First-principles data

formula  case  functional  remark  result
loss of CO from Ru(CO)₄(PH₃) to give Ru(CO)₃(PH₃) in the gas phase  -  B2GP-PLYP-D3(BJ)//ωB97X-D3(BJ)  not checked against measurements  bond dissociation energy D_0 1.44 eV
amorphous In2O3  In atom (bonded to 5 O; 2.60 Å from the defect) at interstitial H (charge -1; as H on metal; nearest metals In at 2.0 Å, In at 2.0 Å, In at 2.6 Å, In at 2.8 Å and In at 3.4 Å)  r²SCAN  not checked against measurements; a learned potential made the glass; usually not the lowest form at this charge; without the cell's charged background, about 0.2 eV higher per unit of positive charge; with the core hole its sign may differ  initial-state In 1s core-level binding energy shift relative to the In average in the defect-free film 0.21 eV; initial-state contribution to the In 1s binding energy shift, referenced to the same atom with no defect present 0.06 eV
(1̄01) twin grain boundary in monoclinic ZrO₂  -  HSE  from thin grains and few k-points, so it can be tenths of an eV off  calculated band gap E_g 5.12 eV; highest filled level measured from the bulk valence band maximum 0.08 eV; lowest unoccupied level relative to the bulk conduction band minimum -0.03 eV
gas-phase reaction CoEt(CO)4 → Co(CO)4 + Et  -  CCSD(T)//PBE0-D3(BJ)  a large T1 diagnostic  ΔH_diss(298 K) of the bond 180.7 kJ/mol
amorphous Ta₂O₅ film surface with an areal OH density of 4.7/nm²  H2O adsorbed on a full inhibitor layer of butanethiol (bound by BuSH + OH* → C4H9S* + H2O; 3.1 per nm²), 1.27 nm² cell  r²SCAN+rVV10  one patch of a glass that a learned potential made; the slab has a lower form  shortest distance from the molecule's O to the surface's Ta 2.23 Å; shortest distance from the molecule's H to the surface's S 2.14 Å; max. Δd/d_0 of the molecule's O-H bonds on adsorption 5 %; net QTAIM (Bader) charge of the adsorbed species -0.01 e
rock-salt MgO  point defect Au_{Mg}, in its lowest form at each charge  HSE  not checked against measurements  triply degenerate eigenvalue of the elastic dipole tensor (q = -1, E_F = E_v, > 0 for dilatation of the crystal) 15.2 eV
formation of a rearranged Si(CF₃)⁺ ion via e⁻ + Si(CF₃)F → Si(CF₃)⁺ + F + 2e⁻ in the gas phase  -  B2GP-PLYP-D3(BJ)//ωB97X-D3(BJ)  not checked against measurements  thermodynamic threshold energy at 0 K 12.75 eV
the gas-phase reaction MgCl(OEt) → MgCl + OEt  -  ωB97M(2)//PBE0-D3(BJ)  not checked against measurements  ΔH_diss(298 K) of the bond 380.0 kJ/mol